r2SCAN gives SrAu4Bi4 [I4/m] an a-axis length of 9.898 angstrom, a c of 5.067 angstrom, a D_calc of 11.45 g/cc and a mean nearest-neighbor separation of 2.873 angstrom.